First-principles data

YMoN3(010) slab [Pmc2_1], thickness t = 11.8 Å by DFT (LDA) (remark: doubtful: it includes the strain energy of another functional's geometry) => surface formation energy 1.19 J/m^2
Sr5Si4(010) slab [C2/m], thickness t = 9.6 Å by DFT (LDA) => density of states within about 0.2 eV of the Fermi energy 0.573 states/eV per atom
YCuOSe [P4/nmm] by evGW0@r2SCAN => calculated band gap 2.19 eV; vs experiment: optical gap 2.58 eV (polycrystal, bulk sample)
GaAlCl4 [P21/c], O substituting for Cl (site 2 of 4), 1 in 16 by r2SCAN+rVV10 => net μ_spin per cell 1 Bohr magnetons